We ran r²SCAN+rVV10 on a Cl atom (bonded to As of the surface) of reacted Cl2 (split into Cl (on In) and Cl (on As)) on pristine In0.5Ga0.5As(110) (coverage 0.69 × 10¹⁴ cm⁻²) (remark: the alloy is an ordered stand-in; other products may be lower) and found that its Cl–As(surf) bond length is 2.22 Å and its vertical distance above the highest heavy atom of the adsorbate-free surface is 1.0 Å.